{"formula": "rhombohedral Mg2Ag5Ga3", "sg": "R-3m, No. 166", "xc": "DFT (PBE)", "net magnetization [μ_B/atom]": 0.0}
{"formula": "orthorhombic Pd3In2", "sg": "Pnma, No. 62", "xc": "r2SCAN meta-GGA", "net magnetization [μ_B/atom]": 0.0}
{"formula": "monoclinic BaIr2Si2", "sg": "P21/c, No. 14", "xc": "r²SCAN+rVV10", "net magnetization [μ_B/atom]": 0.0}
{"formula": "monoclinic ordered Cd0.5Zn0.5Cl2", "sg": "P2/m, No. 10", "xc": "HSE06+D3", "net magnetization [μ_B/atom]": 0.0}
{"formula": "hexagonal SrRh3Si2", "sg": "P6/mmm, No. 191", "xc": "r2SCAN meta-GGA", "net magnetization [μ_B/atom]": 0.0}
{"formula": "Ba2CrAmO6", "sg": "Fm-3m", "xc": "r²SCAN+U", "net magnetization [μ_B/atom]": 0.1}
{"formula": "monoclinic NaAuS4O14", "sg": "P21/c, No. 14", "xc": "r2SCAN meta-GGA", "net magnetization [μ_B/atom]": 0.0}
{"formula": "orthorhombic Ba3Mn4Ni2P6", "sg": "Fmmm, No. 69", "xc": "r2SCAN meta-GGA", "net magnetization [μ_B/atom]": 0.0}
{"formula": "monoclinic WTc3N4Cl8", "sg": "C2, No. 5", "xc": "r²SCAN+U+rVV10", "remark": "the magnetic order is undecided", "net magnetization [μ_B/atom]": 0.1}
{"formula": "Th7Hg3", "sg": "P63mc", "xc": "DFT-LDA", "net magnetization [μ_B/atom]": 0.0}
{"formula": "orthorhombic BiRhO3", "sg": "Pnma, No. 62", "xc": "r²SCAN+rVV10", "net magnetization [μ_B/atom]": 0.0}
{"formula": "rhombohedral Li5MgPbBi", "sg": "R3m, No. 160", "xc": "HSE06 hybrid DFT", "net magnetization [μ_B/atom]": 0.0}
{"formula": "cubic Zr6Fe14Co8Zn", "sg": "F-43m, No. 216", "xc": "r2SCAN meta-GGA", "net magnetization [μ_B/atom]": 1.5}
{"formula": "orthorhombic sodium hydroxide (NaOH)", "sg": "Amm2, No. 38", "xc": "r²SCAN+D3", "net magnetization [μ_B/atom]": 0.0}
{"formula": "orthorhombic strontium metaphosphate (SrP2O6)", "sg": "C2221, No. 20", "xc": "r2SCAN meta-GGA", "net magnetization [μ_B/atom]": 0.0}
{"formula": "orthorhombic NbMnBe", "sg": "Cmcm, No. 63", "xc": "r2SCAN meta-GGA", "net magnetization [μ_B/atom]": 0.0}